DFT results

r2SCAN gives WZnCa<sub>2</sub>N<sub>4</sub> [Pmn2<sub>1</sub>, #31] a nearest neighbours (W–N) of 1.84 Å, a nearest neighbours (Zn–N) of 2.01 Å and a nearest neighbours (Ca–N) of 2.29 Å.
r2SCAN gives Sr4InGa3 [Pmm2] an absorption of a small sphere in water (400 to 700 nm) of 24 μm²/μm³ and an absorption of a small sphere in water (700 to 1350 nm) of 8.3 μm²/μm³.
r2SCAN predicts that Zn<sub>2</sub>Pt<sub>8</sub>W [C2/m, #12] has a reflectance (450 nm) of 64 %, a reflectance (550 nm) of 65 %, a reflectance (633 nm) of 64 % and a reflectance (650 nm) of 64 %.
r2SCAN predicts that Ni2Sn3 [P63/mmc] has a volume of 18.7 Å³/atom.
r²SCAN+rVV10 shifted to the HSE06 gap gives AlAsSe<sub>3</sub> [C2/m, #12] a computed onset above band gap of 0.55 eV, an onset of direct absorption at 10 per μm of 2.88 eV, a direct absorption at 589 nm of 1.0 per μm and an efficiency of an ideal solar cell 0.5 μm thick by direct absorption of 19.0 %.
r²SCAN shifted to the HSE06 gap predicts that ZnH<sub>2</sub>C<sub>4</sub>O<sub>4</sub> [C2/c, #15] has an onset of direct absorption at 1 per μm of 4.74 eV, a computed onset above band gap of 0.05 eV, an onset of direct absorption at 10 per μm of 4.98 eV, a direct absorption at 589 nm of 0.00 per μm and an efficiency of an ideal solar cell 0.5 μm thick by direct absorption of 0.0 %.
r2SCAN gives ordered Sr<sub>0.5</sub>Ca<sub>0.5</sub>RuO<sub>4</sub> [P-3m1, #164] an electrons per atom (filled shells, Ru 4d) of 5.4, a band centre from the valence band top (filled shells, Ru 4d) of -5.80 eV, an electrons per atom (filled shells, O 2p) of 4.8 and a band centre from the valence band top (filled shells, O 2p) of -3.87 eV.
r2SCAN predicts that RbNaMgO2 [C2/c] has an electron density of states mass of 0.37 m_e, an effective density of conduction states at 300 K of 5.6e+18 per cm³, a distance to the next conduction band of 2.14 eV, a hole mass of 6.1 m_e, a hole density of states mass of 9.7 m_e and an effective density of valence states at 300 K of 7.6e+20 per cm³.